Simulation summary

## HfZrI8 [P2, no. 3]
PBE+D3(BJ) results
mean atomic volume: 39.7 A^3/atom